| Crystal | Space group | Case | Functional | Remark | Result |
|---|---|---|---|---|---|
| Ga<sub>4</sub>In<sub>2</sub>PSb<sub>5</sub> | P3m1 | substitutional tin on the antimony site (SnSb) (site 2 of 5), doped with 20% tin | DFT (r2SCAN) | - | a 4.310 Å; length of lattice vector c 21.91 Å; mean dopant–neighbour distance over the 4 closest atoms 2.667 Å; relative change in volume per atom -0.278 % |
| (010) MoW<sub>2</sub>Nb<sub>2</sub>Ta surface | Amm2 | 6.8 Å thick | DFT (PBEsol) | - | average DOS within approximately ±0.2 eV of the Fermi level 0.991 states/eV per atom |
| (100) Ag<sub>6</sub>Pt<sub>5</sub> surface | C2/m | 9.1 Å thick | MS1 | - | vacuum work function 5.27 eV |
| La6Al7 | R-3m | (10-11) surface, 9.9 Å film | hybrid DFT (HSE06) | - | vacuum work function 2.84 eV |
| Ag<sub>3</sub>Au<sub>2</sub>La<sub>4</sub> | P-3m1 | - | hybrid DFT (HSE06) | - | average DOS within approximately ±0.4 eV of the Fermi level 0.590 states/eV per atom |
| barium platinate | P6<sub>3</sub>mc | - | DFT (r2SCAN) | - | elastic stiffness coefficient c<sub>44</sub> 10.55 GPa; Voigt-Reuss-Hill Poisson ratio ν<sub>VRH</sub> 0.329 |
| InPd<sub>2</sub>Pt | P4/mmm | neutral indium-on-platinum antisite defect (InPt), 32-atom simulation cell | DFT (PBEsol) | - | average DOS within approximately ±0.4 eV of the Fermi level 0.635 states/eV per atom |
| (110) AlCu<sub>2</sub>TeSe<sub>2</sub> surface | Cmc2<sub>1</sub> | 11.9 Å thick | r2SCAN+D3(BJ) | - | vacuum work function 5.41 eV |
| BaGaAlTe4 | P4/nbm | (100) surface, 16.8 Å film | BEEF-vdW | - | calculated band gap 1.28 eV |
| ordered Mg<sub>0.5</sub>Zn<sub>0.5</sub>Hf<sub>2</sub> | P4/mmm | - | hybrid DFT (HSE06) | - | average DOS within approximately ±0.2 eV of the Fermi level 0.575 states/eV per atom |
| Mo<sub>2</sub>V<sub>3</sub>ZrN<sub>6</sub> | P3m1 | neutral missing zirconium atom (Va<sub>Zr</sub>), 48-atom simulation cell | r2SCAN+SOC | - | average DOS within approximately ±0.4 eV of the Fermi level 0.542 states/eV per atom |
| Pt<sub>3</sub>Pd<sub>2</sub>Fe<sub>4</sub> | Fmm2 | - | MS1 | doubtful: it includes the strain energy of another functional's geometry | formation enthalpy -0.21 eV/atom |